Calculated properties

formula; space group; method; remark; result; measured
tantalum(III) nitride (TaN); P-62m, hexagonal; r²SCAN; -; "ρ 14.25 g/cm3; formation energy with respect to competing phases -108 meV/atom; cohesive energy 7.73 eV per atom; density of states at the Fermi energy 0.08 per eV per atom"; density = 14.36 g/cm³ (hexagonal, theoretical (X-ray) density), cohesive energy = 7.8 eV per atom (hexagonal, atomization enthalpy at 298 K, thermochemical cycle)
CuIn3Pb2Se7; Cm, monoclinic; r²SCAN; -; "ρ 6.86 g/cm3; formation energy with respect to competing phases 62 meV/atom; cohesive energy 3.23 eV per atom"; -
CsSb3Te2; Cm, monoclinic; r²SCAN; -; ΔHf -0.35 eV per atom; -
(NO2)AgF4; I4/m; r2SCAN+rVV10; -; ΔHf -0.79 eV per atom; -
Cu8P; Cmcm, orthorhombic; r²SCAN; -; ΔHf 0.02 eV per atom; -
As2O6Ru; P-31m, trigonal; r²SCAN; without LO-TO splitting; top zone-centre optical mode 748 1/cm; -
O6TeTl2; P321, trigonal; r2SCAN+rVV10; -; net magnetic moment μ 0.00 Bohr magnetons per atom; -
AsSc2Te; P63/mmc, hexagonal; r²SCAN; -; volume per atom 22.8 Å^3/atom; -